Computed values

| crystal | system | functional | remark | Co 2p3/2 core-level binding energy (CLBE, Fermi-level reference, aligned to one measured peak) [eV] |
|---|---|---|---|---|
| bare Co(0001) | surface Co atom (bonded to H and 9 Co; level with the adsorbate-free surface's top heavy atom; one of 2 alike) beside the adsorbed product of the step GeH4 → GeH3* + H*, coverage 1.19 per nm² | PBEsol ΔSCF on r2SCAN+rVV10 geometries | its lab check passed, but had no case like this; its calibration, in a metal, may not carry over; the product may have lower forms; about the mean of a spin-split line | 778.22 |